Simulation summary

Compound	System	Method	Remark	Zn 2p3/2 core-electron binding energy (CEBE) from the adsorbate-free substrate's vacuum level on a scale anchored to one measured line [eV]
bare a-InGaZnO<sub>4</sub>	surface Zn atom (bonded to 3 O, and to C of the adsorbate; 1.7 Å below the adsorbate-free surface's top heavy atom) beside intact adsorbed Pt(MeCp)Me3, adsorbed at an areal density of 0.86/nm²	PBEsol ΔSCF on r²SCAN+rVV10 geometries	its lab check passed, but had no case like this; one small patch, and a learned potential made the glass; its calibration, in a metal, may not carry over	1027.23
hydroxylated wurtzite ZnO(0001) (5.6 bridging OH/nm²)	surface Zn atom (bonded to 4 O; 1.2 Å below the adsorbate-free surface's top heavy atom; one of 3 alike) beside reacted SiCl4 (split into Cl3Si (on O) and Cl (on Zn)), adsorbed at an areal density of 0.92/nm²	HSE06 ΔSCF on r²SCAN+rVV10 geometries	its lab check passed, but had no case like this; the slab has an unscreened polarization field; the slab's own field lowers the top's lines by roughly 0.2 eV against the substrate's; its calibration, in a metal, may not carry over; other products may be lower	1024.68